Computed values

r2SCAN meta-GGA gives Mn2CoGe (space group F-43m) (-3% biaxial strain in the (001) plane, other dimensions held) a minimum first-shell distance around Mn of 2.526 Å and a distance from manganese to the furthest atom in its first coordination sphere of 2.526 Å.